First-principles data

| crystal | space group | system | functional | remark | ionization energy [eV] |
|---|---|---|---|---|---|
| InSiO3 | P-31m | (11-20) slab, 7.1 Å thick layer | HISS | - | 8.45 |
| In5NP3As | Cm | (010) slab, 8.1 Å thick layer | DFT (PBEsol) | - | 5.27 |
| HfZrN2O | I4mm | (100) surface, 6.0 Å film | DFT-LDA | - | 4.71 |
| CsO3Br | R3m | (11-20) slab, 9.7 Å thick layer | r²SCAN+D4 | - | 6.86 |
| CaTi2WO8 | C2/m | (010) slab, 9.6 Å thick layer | HSEsol+SOC | - | 8.03 |
| MgZnO2 | - | (001) film, about 12 Å thick ({110} on the underlying cubic axes), with Cd for the outermost Zn | DFT (PBEsol) | - | 4.50 |
| NaIBr3 | P-1 | (100) slab, 11.1 Å thick layer | DFT (PBEsol) | - | 6.26 |
| NaGeP | P63mc | (10-10) slab, 12.5 Å thick layer | DFT-LDA | - | 3.91 |
| In3Al2PAs4 | Imm2 | (100) slab, 8.3 Å thick layer | HSE06 hybrid DFT | - | 5.53 |
| BaMg2Bi2 | I4/mmm | (101) surface, 13.2 Å film | HSE06 hybrid DFT | - | 4.59 |
| ZrS2I2 | - | sheet | HLE17 | - | 7.65 |
| Cd5S4Se | I-4 | (100) slab, 18.6 Å thick layer | HISS+SOC | - | 6.76 |
| La2TaN3O | Immm | (100) surface, 9.9 Å film | r2SCAN meta-GGA | - | 3.01 |
| In4P3As | P3m1 | (11-20) surface, 10.5 Å film | r²SCAN+D3(BJ)-ATM | - | 5.43 |
| InAsS3 | - | sheet | vdW-DF3-opt2 | - | 6.08 |
| SrNiF6 | R-3m | (11-20) slab, 3.6 Å thick layer | r²SCAN+rVV10 | - | 9.05 |
| MgPb3SnS5 | R3m | (11-20) slab, 8.1 Å thick layer | HSEsol | doubtful: the cells may differ in a second way, such as a distortion that only some of them made, so their differences needn't come from the stated change | 5.06 |
| InAlTe3 | P21/c | (010) slab, 12.2 Å thick layer | r2SCAN meta-GGA | - | 5.78 |
| Mg2Zn3STe4 | R3m | (11-20) slab, 6.4 Å thick layer | DFT (PBEsol) | - | 5.35 |
| VPtSe4 | - | P replacing Se (P(Se)) (site 3 of 4) in a sheet, 12.5% P substitution | HSE06 hybrid DFT | - | 5.44 |
| PbSnTe2 | Amm2 | sheet, 3-layer | r²SCAN+rVV10 | doubtful | 3.55 |
| HfSeTe | Cm | sheet, 2-layer | r2SCAN meta-GGA | - | 4.95 |
| CsTlZn2Sb2 | P-3m1 | (11-20) surface, 6.8 Å film | HSE06 hybrid DFT | - | 3.77 |
| RbKCaH4 | I4mm | (100) surface, 8.8 Å film | DFT-LDA | - | 4.10 |